DFT results

Compound, Space group, System, Functional, Remark, Result
amorphous In-Ga-Zn oxide (In:Ga:Zn = 2:2:1), -, "O atom (bonded to 1 In and 2 Ga; 3.43 Å from the defect) at interstitial H (charge -1; as H on metal; nearest metals In at 1.8 Å, In at 1.9 Å, Ga at 2.7 Å, Ga at 3.2 Å and In at 3.4 Å)", DFT-r2SCAN, such values missed their lab check; a learned potential made the glass; usually not the lowest form at this charge, nuclear quadrupole coupling constant C_Q of ¹⁷O 5.18 MHz; η (EFG) 0.65
alpha-Al2O3, R-3c, "F on O's site next to interstitial H, charge -1, spin 1/2, about C1 symmetry, nucleus: Al with 1 H at 1.58 Å and 5 O at 1.88 to 2.15 Å, 3.6 Å from the atom with the most spin", DFT-HSE06, this charge is never the stable one; the isotropic part lacks core polarization, isotropic hyperfine parameter a for ²⁷Al 289 MHz; axial part b of the aluminum-27 hyperfine interaction (A∥ = A_iso + 2b) 9.49 MHz
the reaction CNH2* → NH2* + C* on Si/Ti-terminated C54-TiSi2(131) (axes a < b < c), -, -, optB88-vdW//rev-vdW-DF2, the same calculation in rev-vdW-DF2 missed its lab check; the surface itself rearranges, activation barrier relative to the adsorbed reactant 0.99 eV
gas-phase dissociative ionization e⁻ + Hguan → (CH3)2CHNHC(N(CH3)2)NC(CH3)2⁺ + H + 2 e⁻, -, "parent molecule: N,N'-diisopropyl-N'',N''-dimethylguanidine", B2GP-PLYP-D3(BJ)//ωB97X-D3(BJ), this method's mean absolute error is over its lab check's limit, thermodynamic energy threshold E_thr at 0 K 7.87 eV
"Si(111), with one H on each top Si atom", -, "etch step (*Si)3SiH + H2O(g) → (*Si)3Si(OH) + H2(g) (H2O replacing H), 1.15 nm² cell", transition-state theory on r2SCAN+rVV10, this method missed its lab check on barriers, "log10(rate/s⁻¹) per free site, from the gas at 1 Torr and 25 °C -19.7; log10(rate/s⁻¹) per free site, from the gas at 1 Torr and 250 °C -10.2; log10(rate/s⁻¹) per free site, from the gas at 1 Torr and 600 °C -4.9; log10 of the surface reaction rate constant in s⁻¹ at 25 °C, from the adsorbed state -13.1"
gas-phase reaction WOCl → WCl + O, -, -, a collision-limit estimate on r2SCAN-D4//PBE0-D3(BJ) with Lindemann falloff, not checked against measurements, "log10 of an upper bound on the rate constant in s⁻¹ at 300 °C, in 100 Pa of N2 -56.2"
gas-phase dissociative electron attachment e⁻ + AlCpH → AlH + Cp⁻, -, -, B2GP-PLYP-D3(BJ)//ωB97X-D3(BJ), not checked against measurements, thermodynamic energy threshold E_thr at 0 K 0.32 eV
isolated He⁰–Os⁰ atom pair, -, "lowest electronic state found, relative to the separate atoms", scalar-relativistic ωB97M-V, "not checked against measurements; lacks spin-orbit coupling, which matters here", pair interaction energy at an interatomic distance of 1.2 Å 6.410 eV; pair interaction energy at an interatomic distance of 1.3 Å 3.955 eV; pair interaction energy at an interatomic distance of 1.4 Å 2.594 eV; pair interaction energy at an interatomic distance of 1.5 Å 1.883 eV; pair interaction energy at an interatomic distance of 1.6 Å 1.544 eV; pair interaction energy at an interatomic distance of 1.8 Å 1.116 eV
amorphous TiO2 with 4.1 OH per nm², -, "acetic acid adsorbed, 1.46 nm² cell", transition-state theory on rev-vdW-DF2//r2SCAN+rVV10, not checked against measurements; one patch of a glass that a learned potential made, activation energy of non-dissociative desorption at 250 °C (Arrhenius) 1.08 eV; log10 of the molecular desorption rate constant in s⁻¹ at 150 °C 5.2; log10 of the molecular desorption rate constant in s⁻¹ at 250 °C 7.7; log10 of the molecular desorption rate constant in s⁻¹ at 350 °C 9.3; log10 of the molecular desorption rate constant in s⁻¹ at 450 °C 10.5
"tBuOH adsorbed on hydroxylated monoclinic ZrO2(-111), with 4.5 bridging OH per nm²", -, "coverage 0.75 per nm², intact", RPBE-D3//r2SCAN+rVV10, not checked against measurements; a bond of the surface opens, adsorption energy E_ads (negative = exothermic) -1.18 eV
hcp cobalt, "P63/mmc, no. 194", "Ru–vacancy pair (Ru_Co–V_Co), in the lowest form on its migration path", RPBE, -, solute local moment 0.7 μB; defect-induced magnetic moment change ΔM -1.6 μB
beta-silicon nitride, "P63/m, no. 176", "Pt on the Si site (Pt_Si), net spin 0 μB at charge 0 and 1 μB at charge -1", DD-r2SCAN, -, configuration-coordinate difference ΔQ between the q = 0 and q = -1 equilibrium geometries 3.28 amu^½ Å; maximum displacement of any atom between the q = 0 and q = -1 geometries 0.27 Å
ordered Hf0.5Zr0.5O2, "Cmmm, no. 65", "Al in an interstitial position (Al_i), with the pure elements as reservoirs", DFT-HSE06, a lower state may be missing; not checked against measurements, formation energy with the Fermi level at midgap -2.82 eV; stable charge state q at midgap EF 3 e; E_form at the VBM (q = +3) -10.79 eV; E_form at the VBM (q = +2) -5.88 eV
amorphous InGaZnO4 of low density (4.75 g/cm³), -, "In atom (neighbours O at 2.06, 2.12, 2.13, 2.18 and 2.20 Å; nearest metal Ga at 3.01 Å; 4.63 Å from the defect) at an O vacancy (charge +1; the missing O was bonded to 2 Ga and 1 Zn; nearest metals Ga at 1.7 Å, Ga at 1.9 Å, Zn at 2.3 Å, Ga at 3.6 Å and In at 3.8 Å)", HSE06 on r2SCAN geometries, not checked against measurements; a learned potential made the glass; this method's Ga and In couplings were 30 to 70% too small in two measured radicals; the isotropic part lacks core polarization; this form is never the stable one in HSE06, isotropic hyperfine parameter a for In-115 133 MHz; principal hyperfine parameter Aii of ¹¹⁵In (smallest in magnitude) 128 MHz; ¹¹⁵In hyperfine coupling tensor principal component (intermediate in magnitude) 129 MHz; ¹¹⁵In hyperfine interaction along the principal axis of strongest coupling 144 MHz
amorphous In-Ga-Zn oxide (In:Ga:Zn = 10:1:1), -, "In atom (bonded to 6 O at 2.05 to 2.49 Å), defect-free, quenched sample 4", DFT-r2SCAN, "such values missed their lab check, which had only other elements; a learned potential made the glass", quadrupole coupling constant C_Q of ¹¹⁵In -203 MHz; η (EFG) 0.74
4H-silicon carbide, -, "Ru on the C site (Ru_C), on the 2a site with 4 Si neighbours at a mean 1.89 Å", DFT-HSE06, a charge may not be stable, lowest thermodynamically stable charge state -2 e
an isolated pair of neutral Ge and Pb atoms, -, "lowest electronic state found, head-on collision, by centre-of-mass energy", scalar-relativistic PBE0, not checked against measurements, distance of closest approach at 300 eV 0.934 Å; distance of closest approach at 1000 eV 0.692 Å; distance of closest approach at 3000 eV 0.508 Å
Li3Al2, "R-3m, no. 166", r2SCAN structure, r2SCAN + Boltzmann transport with a constant mean free path, not checked against measurements, "transverse orbital magnetoresistance Δρ/ρ at Bλ = 100 T nm (averaged over three axes) 0.92 %; transverse orbital magnetoresistance Δρ/ρ at Bλ = 1000 T nm (averaged over three axes) 19 %; longitudinal orbital MR (three-axis average, field × mean free path = 100 T nm) 0.38 %; longitudinal orbital MR (three-axis average, field × mean free path = 1000 T nm) 13 %"
"HfO2:Si (Pca2₁, Si on 6.25% of cation sites)", -, "(111) film at +1% biaxial strain, one quasi-random Hf30Si2O64 cell, single domain, axis 1 the long one and 3 along the polarization as counted from fluorite", DFT (LDA), not checked against measurements, elastic modulus C11 316 GPa; elastic modulus C22 390 GPa; elastic modulus C33 387 GPa; elastic modulus C23 141 GPa; elastic modulus C13 96 GPa; elastic modulus C12 130 GPa
clean Cu(111), -, "C atom (in C8H8O2Ru; bonded to O and Ru, and to Cu of the surface; one of 2 alike) of reacted tricarbonyl(1,3-cyclohexadiene)ruthenium (split into C8H8O2Ru (on Cu) and CO (on Cu)), coverage 1.14 per nm²", RPBE ΔSCF on r2SCAN+rVV10 geometries, "its lab check passed, but had no case like this; other products may be lower", "C 1s binding energy (referenced to the Fermi level, calibrated to one measured line) 285.95 eV"
gaseous SbH2I⁺, -, "doublet, cation of: dihydridoiodoantimony", ωB97X-D3(BJ), -, ZPE correction 0.383 eV
zinc blende aluminum phosphide, "F-43m, no. 216", O in an interstitial position (O_i), DFT-HSE06, -, minimum O–P interatomic distance in charge state 0 1.61 Å; minimum O–Al interatomic distance in charge state -2 1.96 Å
gas-phase EI fragmentation pathway TaH3 + e⁻ → TaH2 + H⁺ + 2e⁻, -, -, ωB97M-V//ωB97X-D3(BJ), not checked against measurements; a ground state's spin is unsure, thermodynamic energy threshold E_thr at 0 K 16.66 eV
isolated O⁰–Au⁰ atom pair, -, lowest electronic state found, scalar-relativistic r2SCAN, -, HOMO level at 0.5 Å separation -5.66 eV; HOMO level at 0.6 Å separation -5.02 eV; HOMO level at 0.7 Å separation -4.81 eV; HOMO level at 0.8 Å separation -4.64 eV; HOMO level at 0.9 Å separation -4.44 eV; HOMO level at 1 Å separation -4.36 eV
C substituting for Se in free-standing monolayer 1T-PtSe2, -, -, rev-vdW-DF2, -, most stable charge state for EF at midgap 0.00 e
the reaction SiH2Cl* → SiHCl* + H* on Si-terminated Mo5Si3(110), -, -, rev-vdW-DF2, -, TS Si···H distance (bond cleavage) 2.83 Å; modulus of the imaginary harmonic frequency of the transition structure on a rigid slab 611 1/cm; q_Bader(ads) at the TS -0.73 e; ZPE difference between transition state and initial state -0.07 eV
the reaction Mo(CO)6(g) + 2 SiH3CH3(g) → MoSi2(s) + 6 CO(g) + 2 H2(g) + 2 CH4(g), -, -, ωB97M-V with measured sublimation enthalpies and rev-vdW-DF2's formation energy of the solid, this method missed its lab check, enthalpy change of the reaction at 298 K 0.08 eV
VSi2 (vanadium disilicide), "P6222, no. 180", "random vacancies on the V sublattice, 12.2 per 100 lattice sites, or 37% of the V sites, atoms at rest, averaged over directions", PBEsol + Kubo-Greenwood, "not checked against measurements; the host has few or slow carriers, so it may be off severalfold", residual resistivity ρ0 202 μΩ-cm; residual electrical resistivity normalized by defect concentration 17 μΩ cm per % of sites
"isolated Ni atom on suspended defect-free single-layer 2H-MoS2, strained 4% biaxially in tension", -, where it lands, r2SCAN+rVV10, this method missed its lab check, out-of-plane distance from the centre plane of the sheet 2.44 Å
gas-phase DI process e⁻ + GaCl2(PH3) → 2e⁻ + GaCl2⁺ + PH3, -, -, B2GP-PLYP-D3(BJ)//ωB97X-D3(BJ), not checked against measurements, thermodynamic energy threshold E_thr at 0 K 8.61 eV
gaseous AlMe2(NH3), -, name: amminedimethylaluminium, ωB97M-V//ωB97X-D3(BJ), -, Al 3p character of the added electron's orbital in the geometry-optimised anion 39 %; Al 3s character of the added electron's orbital in the geometry-optimised anion 26 %; H 1s character of the added electron's orbital in the geometry-optimised anion 10 %; C 2p character of the added electron's orbital in the geometry-optimised anion 4 %; contribution from outside the free atoms' occupied shells to the extra electron's orbital in the optimised anion 16 %; r.m.s. radius of the attached electron's orbital in the geometry-optimised anion 2.6 Å
the reaction CH2CH2CHC* → CHCH2CHC* + H* on Ir(211), -, -, harmonic transition-state theory on rev-vdW-DF2, this method missed its lab check on barriers, "log10(kf/s⁻¹) at 200 °C 10.0; log10(kf/s⁻¹) at 300 °C 10.5; log10(kf/s⁻¹) at 400 °C 10.9; log10 of the site-normalized backward rate constant in s⁻¹ at unit coverages, 300 °C 6.8"